First-principles data

## Zr2FeZn3 in P63/mmc
PBEsol results
elastic Debye temperature: 374.9 K

## NbSnAs in P4/nmm, on the lattice of NbGeAs
LDA results
density of states within about 0.2 eV of the Fermi level: 0.303 states/eV per atom

## Ni$_2$AgS$_4$ in P2/m, -0.8% biaxial strain parallel to (001)
r2SCAN results
volume: 17 Å³ per atom

## Cu$_7$Ag$_2$ in P$\bar{3}$1m
r2SCAN results
volume: 13 Å³ per atom

## RbNaBi2Ti4O12 in Amm2
SevenNet-0 (machine-learned potential) results
energy of formation: -2.5 eV per atom

## CsRhS$_2$ in R$\bar{3}$m
rVV10 results
remark: doubtful: it includes the strain energy of another functional's geometry
energy of formation: -0.8 eV per atom

## AuBiTe in C2/c
r2SCAN results
volume: 30 Å³ per atom

## CSn4 in I41/amd
PBEsol results
energy of formation: 0.6 eV per atom

## Pb$_4$HgSeTe$_4$ in I4/mmm
B3LYP results
theoretical band gap: 0.8 eV

## HfAlNbN3 in P-3m1, #164, P-3m1 configuration, 0% heteroatomic pairs
r2SCAN results
density of states within about 0.4 eV of the Fermi level: 0.258 states/eV per atom
energy relative to the P3m1 order: -8.833 meV/atom

## CaLiAs in P$\bar{6}$m2
r2SCAN results
volume: 21 Å³ per atom

## WAu$_5$ in P$\bar{6}$2m
r2SCAN results
volume: 17 Å³ per atom